First-principles data

RPBE//rev-vdW-DF2 predicts that MoO2Br2* → MoO2Br* + Br* on Mo(321) already carrying 7.2 × 10¹⁴ CO/cm² (lateral cell area: 1.11 nm²) (remark: the saddle has no imaginary mode on a rigid slab; the layer rearranges into a higher form than its reference, and a lower one may exist) has a transition-state level on the energy profile, with the gas-phase reactant as zero of -1.73 eV.
HSE06 ΔSCF on r²SCAN geometries gives an O atom (neighbours Ga at 1.82 Å (which has 4 O), Ga at 1.87 Å (4 O), In at 2.24 Å (6 O); 2.72 Å from the defect) at an O vacancy holding one H (charge +1; as H on metal; the missing O was bonded to 2 Ga and 1 Zn; nearest metals Ga at 1.6 Å, Zn at 2.6 Å, Ga at 2.7 Å, Ga at 2.9 Å and Ga at 3.1 Å) in a-In–Ga–Zn–O with cation ratio In:Ga:Zn = 1:2:1 (remark: not checked against measurements; a learned potential made the glass; without the cell's charged background, about 0.2 eV higher per unit of positive charge) an O 1s binding energy relative to the average for oxygen in the defect-free film of 0.54 eV.
RPBE//rev-vdW-DF2 predicts that H elimination from adsorbed cyclo[C(CH)CCHCHCH] to adsorbed cyclo[C(CH)CCCHCH] plus adsorbed H on the Al-terminated Ni2Al3(10-11) surface has an energy barrier for the surface reaction from the adsorbed initial state of 1.36 eV.
rev-vdW-DF2 predicts that cleavage of SiH3CH3* into SiH2CH3* + H* on a CoSi2(111) slab terminated by Si and pre-covered by 1.3 diisopropylacetamidinate per nm² (1.49 nm² cell, iPr-amd: N,N'-diisopropylacetamidinate) (remark: this method missed its lab check on clean surfaces' barriers) has an energy barrier for the surface reaction from the adsorbed initial state of 0.71 eV, a reverse reaction barrier with respect to separately adsorbed products of 1.44 eV and a transition-state level on the energy profile, with the gas-phase reactant as zero of 0.44 eV.
r2SCAN meta-GGA predicts that Si at the Al position (Si_Al) in θ-Al2O3 in C2/m (Al site surrounded by 4 O atoms averaging 1.77 Å away, m_tot(q = +1) = 0 μB, m_tot(q = 0) = 1 μB) (remark: one charge is never the lowest (negative U)) has a configuration coordinate displacement ΔQ for the +1/0 transition of 2.33 amu^½ Å and a maximum atomic displacement between charge states +1 and 0 of 0.23 Å.
binary-encounter-Bethe (BEB) theory on G0W0 levels//ωB97X-D3(BJ) predicts that gaseous AsOCl3 (name: trichlorooxoarsenic) (remark: not checked against measurements) has a position of the maximum in the electron ionisation cross-section of 74 eV.
HISS predicts that a defect pair of C at the O position and an interstitial H atom (C_O–H_i) in β-Ga2O3 (O site with Ga coordination number 3 and average bond distance 1.91 Å, supercell moment 1 μB for charge +2, 0 μB for charge +1, metastable atomic arrangement for charge +1) (remark: it has rearranged away from the named sites; one charge is never the lowest (negative U)) has a configuration coordinate displacement ΔQ for the +2/+1 transition of 3.57 amu^½ Å and a maximum atomic displacement between charge states +2 and +1 of 0.57 Å.
LAK on r²SCAN geometries gives an O atom (bonded to 1 In, 1 Ga and 1 Zn; 3.69 Å from the defect) at an O vacancy holding two H (charge 0; as two H on metals; the missing O was bonded to 1 In, 1 Ga and 1 Zn; nearest metals Ga at 1.8 Å, Zn at 1.9 Å, In at 2.2 Å, Ga at 3.2 Å and Ga at 3.5 Å) in a-In–Ga–Zn–O with cation ratio In:Ga:Zn = 3:2:1 (remark: such values missed their lab check; a learned potential made the glass) a ¹⁷O quadrupolar coupling constant C_Q of 4.49 MHz.
RPBE gives isolated Nb(ads) at step B (triangular microfacet) of Au(111) (remark: the same calculation in r2SCAN+rVV10 missed its lab check on barriers) an energy barrier for adatom hops across the upper terrace of 0.149 eV.
r2SCAN meta-GGA gives CdS in P63mc (WZ, (0001)[1-100] shear loading, other σij = 0) a smallest cadmium–sulfur separation at maximum stress between atoms that were neighbours at zero strain of 2.52 Å and a length of the longest original Cd–S bond at the stress maximum of 2.63 Å.
GGA-PBEsol predicts that a perovskite (SrZrO3)_8 cell with Mg occupying 1 and Nb occupying 2 of the Zr positions (most favorable arrangement found, cell and ions relaxed, space group P-1, referred to pseudo-cubic axes a ≤ b ≤ c) (remark: the same calculation in r2SCAN+rVV10 missed its lab check) has an a-axis soft-mode frequency of 88 cm^-1, a polar soft-mode frequency ωSM along b of 80 cm^-1, a soft-mode wavenumber along c of 94 cm^-1, a relative weight of the soft mode in the phonon part of the permittivity (E ∥ a) of 0.15, a Δε_soft/ε_ion along b of 0.16 and a Δε_soft/ε_ion along c of 0.13.
HSE06 hybrid DFT gives Al on Hf's site next to F on O's site in HfO2 in Pca21 (charge +1, spin 1/2, on the O site with 3 Hf at a mean 2.10 Å, about C1 symmetry, nucleus: Hf with 7 O at 2.08 to 2.24 Å, 3.6 Å from the atom with the most spin) (remark: a lower, rearranged state exists; the electron may be partly the host's own; the isotropic part lacks core polarization) an A_iso(¹⁷⁷Hf) of -9.22 MHz and a ¹⁷⁷Hf dipolar HFC A_dip (A∥ = A_iso + 2A_dip) of 0.28 MHz.
r²SCAN+rVV10 predicts that S at the coincidence interface of Cu(111) with two sheets of 2H-MoS2 (most energetically favourable site, 1 impurity atom per 1.04 nm², cell matching 19:12, misorientation 6.6°, strain on MoS2 -0.2%/-0.2%) (remark: an idealized interface, with no sites tried inside the MoS2) has a distance from the S solute to the nearest Cu atom of 2.37 Å, a r_min(S–S) measured from the solute of 3.23 Å, a Bader partial charge of the S impurity atom of -0.78 e and a V_Voronoi of the S solute of 12.8 Å3.
r²SCAN+rVV10//rev-vdW-DF2 predicts that Ru(acetylacetonato)3 on (10-15)-oriented Ru with predeposited H at an areal density of 8.9 atoms/nm² (1.69 nm² cell, acac: acetylacetonate) (remark: the same calculation in rev-vdW-DF2 missed its lab check on clean surfaces) has a ΔE_ads (negative for stable adsorption) of -4.39 eV and a shift in adsorption energy vs. the clean surface (positive if weaker) of 2.03 eV.
r2SCAN meta-GGA predicts that a defect pair of W at the Hf position and an interstitial H atom (W_Hf–H_i) in ordered Hf0.5Zr0.5O2 in Pc (polar orthorhombic phase, Hf and Zr in alternate (001) planes, charge 0, C1 symmetry, local vibrational mode: the highest of 3, mainly a stretch of W-H) has a harmonic frequency shift on replacing the defect's hydrogen with deuterium of -605.8 cm^-1 and a H/D wavenumber ratio in the harmonic approximation on deuteration of the defect of 1.408.
r2SCAN meta-GGA predicts that a near-interface oxygen interstitial in Al2O3/4H-SiC(0001) (0.5 Å into a-Al2O3 from interface 2 (C-face 4H-SiC(000-1)/Al2O3), coordinated by 3 Al in charge state 0, by 4 Al in charge state -2) (remark: one site in one model; includes a wider rearrangement of the stack; the defect moves or rebonds away from this site; not converged with the cell's size; its depth differs with its charge; the same calculation in HSE06 missed its lab check) has an E(0/-2) − EV in terms of the 4H-SiC valence band edge of 0.70 eV.
HSE06 hybrid DFT predicts that a defect pair of Al at the La position and a missing O atom (Al_La–V_O) in A-La2O3 (charge -1, spin 1/2, on the O site with 4 La at a mean 2.39 Å, about Cs symmetry, nucleus: La with 7 O at 2.33 to 2.73 Å, 3.85 Å from the atom with the most spin, mean of 2 alike) (remark: hardly checked against measurements for such a metal; the orbital term is left out, and may be large; the isotropic part lacks core polarization) has a smallest-magnitude principal value of the ¹³⁹La hyperfine tensor of 15.2 MHz, an intermediate-magnitude principal value of the ¹³⁹La hyperfine tensor of 16.3 MHz and a largest-magnitude principal value of the HFC tensor A(¹³⁹La) of 16.4 MHz.
G0W0@ωB97X-D3(BJ)//ωB97X-D3(BJ) gives gaseous Ru(O)H (name: hydridooxoruthenium) (remark: not checked against measurements) an ionization energy of occupied level 13, counted from the highest, degenerate levels grouped of 28.6 eV.
transition-state theory on r²SCAN+rVV10 predicts that the reaction Si-N + HCl → Si-Cl + H-N of one molecule with one Si-N bond in non-crystalline Hf2Si2O5N2 (at one Si–N bond (1.75 Å) chosen for its low-lying transition state, where the attacked Si has 2 O and 2 N neighbors and the leaving N has 3 Si, at 110° and 120° to the bond) (remark: not checked against measurements; a learned potential made the glass; other bonds change too; the search is unsure in glasses with a metal; the attacked bond doesn't fully break; a higher saddle may lie on the way; no tunnelling or back reaction) has a reaction rate per bond at 400 °C in equilibrium with a gas reservoir at 1 bar (log10 of the value in s⁻¹) of -5.0 and a reaction rate per bond at 900 °C in equilibrium with a gas reservoir at 1 bar (log10 of the value in s⁻¹) of -0.7.
LDA + Kubo-Greenwood on PBEsol geometries predicts that antisite mixing between the sublattices of VAl3 in I4/mmm (D0₂₂, LRO parameter 0.00 (1 = perfect order, 0 = random), FM starting configuration, no lattice vibrations, orientation-averaged, spin channels conducting in parallel) (remark: not checked against measurements; spin mixing could raise it; a cell changed shape, which a film might not allow) has a ρ0 of 136 μΩ cm.
HSE06 hybrid DFT gives Rh at the Cu position (Rh_Cu) in cuprite Cu2O a zero-phonon line energy E_ZPL for capture of a hole by the defect with charge -1 of 1.52 eV, a Franck–Condon relaxation energy on hole trapping by the -1 charge state of 0.10 eV, a luminescence peak if a centre of charge -1 captures a hole radiatively of 1.42 eV and an emission linewidth at room temperature for hole capture by the -1 charge state of 0.17 eV.
r²SCAN+rVV10 with HSE06 band edges predicts that Pt at the Bi position (Pt_Bi) in rhombohedral Bi2Se3 in R-3m (remark: a charge may not be stable; a further charge may be stable; this method missed its lab check) has a most positive thermodynamically stable charge state of 1 e and a minimum stable charge state of -1 e.
r2SCAN meta-GGA predicts that interstitial F in amorphous In-Ga-Zn oxide (In:Ga:Zn = 1:1:4) (charge -1, as a fluoride ion, with F bonded to Zn at 2.10 Å, Zn at 2.19 Å, Zn at 2.24 Å, In at 2.49 Å) (remark: a learned potential made the glass) has an ω_max of the defect (harmonic, host fixed) of 295 cm^-1 and a Bader charge on that F atom of -0.81 e.
r²SCAN+rVV10 on rev-vdW-DF2 geometries predicts that an ordered monolayer of the phosphonic acid C4H11O3P (R-PO(OH)2 → RPO3H* + ½ H2, R = butyl) on pristine (111) facet of Al (4.84 molecules per square nanometre, with 1 in the computational cell) (remark: not checked against measurements) has a substrate workfunction (WF) before SAM deposition of 4.21 eV.
harmonic transition-state theory on RPBE//rev-vdW-DF2 predicts that N2H4* → NH2NH* + H* on Rh(211) already carrying 2.8 × 10¹⁴ CH2CHCH2/cm² (lateral cell area: 1.07 nm²) (remark: any barrier to entering the layer is left out) has a log10 of the reactive uptake coefficient at 300 °C, excluding site blocking by the layer of -8.8.
CCSD(T)//ωB97X-D3(BJ) predicts that gaseous SiMe3(NHtBu) (name: (tert-butylamino)trimethylsilane) (remark: not checked against measurements) has a vertical IE of 8.40 eV and an adiabatic ionization energy (AIE) of 7.95 eV.
HISS gives Al on Si's site next to a vacancy of O in α-quartz SiO2 in P3221 (net spin 1 μB at charge 0 and 0 μB at charge -1) (remark: one charge is never the lowest (negative U); such values missed their lab check) an E(q = 0, Req of q = -1) − E(q = 0, Req of q = 0) of 1.91 eV, a dimensionless Huang–Rhys coupling constant S for the defect relaxing in charge state 0 from its charge -1 geometry of 47, an effective vibrational energy ħΩ of the charge 0 state along the 0/-1 configuration coordinate of 36 meV, an E(q = -1, Req of q = 0) − E(q = -1, Req of q = -1) of 2.29 eV, a dimensionless Huang–Rhys coupling constant S for the defect relaxing in charge state -1 from its charge 0 geometry of 39 and an effective vibrational energy ħΩ of the charge -1 state along the 0/-1 configuration coordinate of 53 meV.
rev-vdW-DF2 predicts that the reaction Al(Me-amd)(C2H5)* → Al(Me-amd)* + C2H5* on Al/Ru-terminated RuAl(110) (Me-amd: N,N'-dimethylacetamidinate) has a transition-state Al–C bond length for the bond being broken of 2.49 Å, a rigid-slab imaginary frequency at the first-order saddle point, given as a positive number of 132 cm^-1, a net atomic Bader charges summed over the adsorbate in the transition state of 0.77 e and an E_ZPE(TS) − E_ZPE(IS) of -0.01 eV.
TASK on r²SCAN geometries predicts that heavily doped GaSb (F-43m) with 3.12% substitution of Sb by S ([S] = 5.5×10²⁰ cm⁻³) (neutral dopants in a periodic supercell, lattice constants fixed at the undoped r2SCAN+rVV10 values, without SOC) (remark: not checked against measurements; the conduction band edge is ill-defined) has a doping-induced energy shift of the bottom level of the split CB edge manifold of -0.388 eV, a spectral weight of the lowest sublevel of the split CBM of 54 %, a change in energy on doping of the second-lowest level arising from the conduction band edge splitting of 0.118 eV and a spectral weight of the second-lowest level of the split conduction band edge of 40 %.
GGA-PBEsol predicts that randomly distributed substitutional Pt on Ir sites in Ir in Fm-3m (5.8 for every 100 atomic sites of the perfect crystal) has a typical Pt–Pt NN distance of 3.47 Å, a typical interatomic distance from platinum to the closest iridium atom of 2.72 Å and a typical Ir–Ir NN distance of 2.69 Å.
r2SCAN meta-GGA gives tantalum at the coincidence interface of iridium (111) with silicon-terminated 3C-SiC(111) (1 solute per 0.77 nm², 4:3 surface unit cell match, twist angle 30°, SiC strain 1.9% and 1.9%) (remark: not checked against measurements; an idealized interface, with no sites tried inside the SiC; the conductor would break within itself first) a surface segregation energy, substitutional solute in bulk Ir to the Ir fracture surface, negative if bound of -0.47 eV.
LAK on r²SCAN geometries predicts that an O atom (bonded to 4 In; 3.38 Å from the defect) at an O vacancy with one H 2.0 Å away (charge -1; as H on metal; the missing O was bonded to 3 In; the metals nearest to the vacant site are In at 1.7 Å, In at 1.7 Å, In at 2.2 Å, Ga at 3.6 Å and Ga at 3.6 Å) in a-In–Ga–Zn–O with cation ratio In:Ga:Zn = 3:1:2 (remark: such values missed their lab check; a learned potential made the glass; metals trap two of the electrons, and in HSE06 such forms are almost never as stable as charge +1) has a ¹⁷O quadrupolar coupling constant C_Q of 3.10 MHz.